Simulation summary

- 2L-TaNi2Te2: r2SCAN+rVV10 (remark: this method failed a lab check: work of separation) work of separation 0.363 J m⁻²
- InGaO3(11-20) [P63/mmc] grown on SiSe2(010) [Ibam]: r2SCAN+rVV10 work of separation 0.39 J m⁻², d_min (film–substrate) 2.88 angstrom, interfacial dipole 0.68 eV
- CuSe2(010) [Pnnm] grown on TaO2(100) [P42/mnm]: r2SCAN+rVV10 work of separation 1.34 J m⁻², d_min (film–substrate) 2.35 angstrom, contact potential 0.46 eV
- La2O3(0001) [P-3m1] grown on Ta3N5(001) [Cmcm]: r2SCAN+rVV10 work of separation 2.15 J m⁻², d_min (film–substrate) 1.90 angstrom, interfacial dipole -0.08 eV
- LiGa(111) [Fd-3m] grown on Co2MnSi(111) [Fm-3m]: r2SCAN+rVV10 work of separation 3.11 J m⁻², d_min (film–substrate) 2.32 angstrom, contact potential -0.71 eV
- P42/mnm ZnF2(101) on Fm-3m Li2O(111): r2SCAN+rVV10 work of separation 0.82 J m⁻², d_min (film–substrate) 1.88 angstrom, interfacial dipole 2.05 eV
- As(0001) [R-3m] grown on BN(110) [F-43m]: r2SCAN+rVV10 (remark: this method failed a lab check: work of separation) work of separation 0.30 J m⁻²
- CsAu(110) [Pm-3m] grown on Cu2CdSiTe4(001) [I-42m]: r2SCAN+rVV10 work of separation 0.63 J m⁻², d_min (film–substrate) 2.51 angstrom, interfacial dipole -1.51 eV
- Pb2OClF(010) [Cmme] grown on InGaAs2(001) [P-4m2] [zincblende (100)]: r2SCAN+rVV10 work of separation 0.44 J m⁻², d_min (film–substrate) 2.45 angstrom, interfacial dipole -0.41 eV
- HfO2(111) [Fm-3m] grown on ZnV2O6(201) [C2/m]: r2SCAN+rVV10 work of separation 1.07 J m⁻², d_min (film–substrate) 1.94 angstrom, interfacial dipole -1.25 eV
- film of Pt(111) on W-terminated WC(0001): r2SCAN+rVV10 (remark: this method failed its lab check) work of separation 5.93 J m⁻², W_adh (upper limit 2 × metal surface energy) 4.20 J m⁻², contact angle 0 °
- Fm-3m Au(111) on Pnma SrCaGe(100): r2SCAN+rVV10 (remark: this method failed a lab check: work of separation) work of separation 1.87 J m⁻²
- GeSe(100) [Pnma] grown on TiS3(001) [P21/m]: r2SCAN+rVV10 work of separation 0.35 J m⁻², d_min (film–substrate) 3.30 angstrom, interfacial dipole -0.32 eV
- B6As(10-11) [R-3m] grown on MgO(100) [Fm-3m]: r2SCAN+rVV10 work of separation 0.42 J m⁻², d_min (film–substrate) 2.77 angstrom, interfacial dipole 0.14 eV
- Fd-3m HfMo2(111) on Pmmn RuB2(100): r2SCAN+rVV10 work of separation 5.29 J m⁻², d_min (film–substrate) 2.17 angstrom, contact potential -2.04 eV
- In(110) [I4/mmm] grown on HoMg(100) [Pm-3m]: r2SCAN+rVV10 work of separation 2.35 J m⁻², d_min (film–substrate) 3.04 angstrom, contact potential 1.05 eV
- BeO(10-10) [P63mc] grown on InS(010) [Pnnm]: r2SCAN+rVV10 work of separation 0.97 J m⁻², d_min (film–substrate) 2.18 angstrom, interfacial dipole -1.48 eV
- HgF2(111) [Fm-3m] grown on InGaO3(0001) [P63/mmc]: r2SCAN+rVV10 work of separation 1.28 J m⁻², d_min (film–substrate) 1.84 angstrom, interfacial dipole -0.22 eV
- GaN(110) [F-43m] grown on Bi4Ge3O12(110) [I-43d]: r2SCAN+rVV10 work of separation 1.55 J m⁻², d_min (film–substrate) 1.86 angstrom, interfacial dipole 0.75 eV
- film of Sn(100) on MgO(110): r2SCAN+rVV10 (remark: this method failed a lab check: a work of adhesion's change between two substrates) work of separation 0.97 J m⁻², W_adh (upper limit 2 × metal surface energy) 0.97 J m⁻², contact angle 51 °; vs measured: Sn on MgO: work of adhesion = 0.121 J/m² (single crystal, (100) face, 873 K, liquid metal, from contact angle)
- P2/c GdTaO4(001) on Cmc21 Bi2GeO5(100): r2SCAN+rVV10 work of separation 1.94 J m⁻², d_min (film–substrate) 2.17 angstrom, interfacial dipole 0.34 eV
- Ga2O3(01-12) [R-3c] grown on AlGa3N4(010) [Cm] [wurtzite (11-20)]: r2SCAN+rVV10 work of separation 3.25 J m⁻², d_min (film–substrate) 1.80 angstrom, interfacial dipole 0.20 eV
- Fm-3m CoSi2(111) on R-3m Sb2Te3(0001): r2SCAN+rVV10 (remark: this method failed a lab check: work of separation) work of separation 0.55 J m⁻²
- film of Al3Sc(111) on LiCl(001): r2SCAN+rVV10 (remark: this method failed a lab check: a work of adhesion's change between two substrates) work of separation 0.27 J m⁻², W_adh (upper limit 2 × metal surface energy) 0.27 J m⁻², contact angle 145 °